PBEsol gives cubic Ta in Im-3m ((100) biaxial tension, equal in-plane strains, zero out-of-plane normal stress) a true stress averaged over the two in-plane directions at ε_biax = 0.8% of 1.94 GPa, a true stress averaged over the two in-plane directions at ε_biax = 2% of 4.59 GPa, a true stress averaged over the two in-plane directions at ε_biax = 3% of 6.31 GPa, a true stress averaged over the two in-plane directions at ε_biax = 3.5% of 6.84 GPa, a true stress averaged over the two in-plane directions at ε_biax = 4% of 6.92 GPa and a true stress averaged over the two in-plane directions at ε_biax = 6% of 8.92 GPa.

r²SCAN+rVV10 gives Yb:Hf0.5Zr0.5O2 in the antipolar Pbca phase, 6.25 cation% Yb, with compensating V_O on 1.56% of O sites (cell and ions relaxed to zero stress, single Hf15Zr15Yb2O63 SQS cell) a cell volume normalized per cation site of 33.56 Å³.

r²SCAN-D4//ωB97X-D3(BJ) gives the gas-phase oxidative addition NbCp(CO)3 + NH3 → NbH(NH2)Cp(CO)3 (remark: the same calculation in ωB97M-V missed its lab check on transition metals' reaction enthalpies) a ΔH of reaction at 298 K of -30.9 kJ/mol.

r²SCAN with HSE06 band edges gives Cl on O's site in ZrSiO4 in I41/amd (with the pure elements as reservoirs) (remark: not converged with the cell's size; not checked against measurements) a formation energy ΔEf with the Fermi level at the center of the bandgap of 4.57 eV and a q minimizing the formation energy E_f(q) at EF = Eg/2 above the VBM of 1 e.